{"compound": "zinc-blende InP", "space_group": "#216", "system": "interstitial Na, charge +1", "method": "r2SCAN", "d(Na–P) for the 4 closest P atoms [Å]": 2.63, "Na–P bond-stretching stiffness for each of the 4 P atoms closest to Na [eV/Å²]": 3.1, "d(Na–In) for the 6 closest In atoms [Å]": 3.08, "Na–In bond-stretching stiffness for each of the 6 In atoms closest to Na [eV/Å²]": 1.4}